r2SCAN + Landauer transport run on interstitial O at the (10 -6 -4 1)/(8 -6 -2 -9) asymmetric grain boundary (70°) of hcp Ru, site ranked 130 of 137 by stability with a machine-learned interatomic potential (1 = most stable), 0.99 solute atoms/nm² (remark: this method missed its lab check on pure metals' clean boundaries) finished: specific resistance added to the clean boundary's = 0.019 fΩ m², specific resistance = 0.778 fΩ m², mean electron reflection probability (incident from the (10 -6 -4 1) grain) = 52.2 %, mean electron reflection probability (incident from the (8 -6 -2 -9) grain) = 58.0 %, Landauer conductance per area = 0.7082 ×10¹⁵ S/m²
r2SCAN + Landauer transport run on grain-boundary O in bcc Mo (Σ5 (001) twist), interstitial solute, N/A = 2.01 nm⁻² (remark: this method missed its lab check on pure metals' clean boundaries; may not be converged) finished: specific resistance added to the clean boundary's = 0.3 fΩ m², specific resistance = 1.41 fΩ m², mean electron reflection probability = 63.6 %, Landauer conductance per area = 0.4503 ×10¹⁵ S/m²
r2SCAN + Landauer transport run on F at the Σ11 (113)[1-10] symmetric tilt grain boundary in fcc Cu, substituting for Cu, 1.18 solute atoms per nm² (remark: this method missed its lab check on pure metals' clean boundaries; may not be converged) finished: specific resistance added to the clean boundary's = 0.105 fΩ m², specific resistance = 0.170 fΩ m², mean electron reflection probability = 16.2 %, Landauer conductance per area = 0.9504 ×10¹⁵ S/m²